Relaxed structures from a DFT study of the reaction NH2(g) + H* → NH3(g) (abstraction by a radical) at a surface N adatom on H-covered InN(0001)-2×2 with N adatoms

They can include metastable forms and reference structures, such as a clean host or a free molecule. Learned potentials proposed many of the starting structures, and made any amorphous part.

A slab (B3F9H17In48N52, net moment 1 μB), relaxed in r2SCAN+rVV10 with the first 45 atoms held:
129
Lattice="12.2549 0 0 -6.1275 10.6131 0 0 0 30" pbc="T T F"
F 3.507 1.156 6
F 9.5 2.459 6
F -0.753 3.46 6
F -2.62 4.693 6
F 3.373 5.997 6
F 5.375 6.998 6
F 3.507 8.231 6
F -2.754 9.535 6
F -0.753 10.536 6
B 4.085 0 6.457
B -2.042 3.538 6.457
B 4.085 7.075 6.457
H 10.213 0 6.987
H 1.021 1.769 6.987
H 7.149 1.769 6.987
H 4.085 3.538 6.987
H 1.021 5.307 6.987
H 7.149 5.307 6.987
H -2.043 7.075 6.987
H -5.106 8.844 6.987
H 1.021 8.844 6.987
N 4.085 0 7.997
N 10.213 0 7.997
N 1.021 1.769 7.997
N 7.149 1.769 7.997
N -2.042 3.538 7.997
N 4.085 3.538 7.997
N 1.021 5.307 7.997
N 7.149 5.307 7.997
N -2.043 7.075 7.997
N 4.085 7.075 7.997
N -5.106 8.844 7.997
N 1.021 8.844 7.997
In 2.042 0 8.685
In 8.17 0 8.685
In -1.021 1.769 8.685
In 5.106 1.769 8.685
In 2.042 3.538 8.685
In 8.17 3.538 8.685
In -1.021 5.307 8.685
In 5.106 5.307 8.685
In -4.085 7.075 8.685
In 2.042 7.075 8.685
In -1.021 8.844 8.685
In 5.106 8.844 8.685
N 8.177 0.016 10.845
N 5.12 1.786 10.838
N 11.225 1.755 10.843
N 2.053 3.545 10.832
N 8.167 3.519 10.843
N -1.017 5.314 10.832
N 2.044 7.06 10.842
N 8.163 7.082 10.831
N -1.02 8.845 10.842
N 5.096 8.848 10.838
N -4.088 10.601 10.848
N 5.092 5.3 10.856
In 4.097 0.021 11.532
In 1.018 1.773 11.516
In -2.036 3.544 11.535
In 7.148 5.293 11.515
In -2.041 7.072 11.539
In 1.032 8.837 11.515
In 7.138 1.774 11.594
In 4.09 3.524 11.585
In 1.011 5.304 11.561
In 4.085 7.086 11.568
In 7.122 8.844 11.558
In 4.095 10.602 11.585
N 1.019 1.778 13.641
N 7.159 5.281 13.646
N 1.042 8.825 13.645
N 4.115 0.051 13.699
N -2.017 3.563 13.693
N 0.99 5.296 13.711
N -2.046 7.08 13.682
N 7.094 8.844 13.716
N 7.134 1.781 13.769
N 4.093 3.506 13.752
N 4.083 7.098 13.752
N 4.108 10.59 13.751
In 2.04 0.013 14.319
In 8.148 7.061 14.331
In -0.999 8.859 14.321
In -0.998 1.785 14.393
In 2.02 3.524 14.402
In 8.209 3.56 14.418
In 5.134 5.302 14.364
In 2.01 7.057 14.419
In 2.036 10.584 14.373
In -1.037 5.331 14.485
In 5.113 1.771 14.571
In 5.098 8.838 14.57
N 2.039 0.011 16.427
N 8.106 7.038 16.442
N -0.958 8.881 16.434
N -0.946 1.763 16.512
N 2.013 3.467 16.519
N 5.188 5.283 16.485
N 2.023 10.53 16.491
N 8.261 3.597 16.556
N 1.95 7.03 16.556
N -1.08 5.416 16.66
N 5.146 1.77 16.899
N 5.088 8.814 16.899
In -2.141 7.247 17.2
In 10.144 0.123 17.304
In 1.055 1.707 17.293
In 7.364 1.762 17.316
In 4.016 3.66 17.305
In 7.181 5.309 17.313
In 3.987 6.888 17.315
In -4.951 8.842 17.286
In 0.999 8.817 17.313
In -2.115 10.478 17.287
In -1.963 3.414 17.504
In 1.091 5.178 17.502
N -3.059 8.84 18.516
N 9.202 1.701 18.587
N 3.123 5.267 18.586
H 1.149 1.527 19.048
N -0.34 4.129 18.971
H 7.188 5.346 19.073
H 0.951 8.827 19.072
H -3.041 8.812 19.534
H 9.172 1.639 19.605
H 0.064 3.424 19.587
H -0.746 4.831 19.588
H 3.192 5.263 19.604
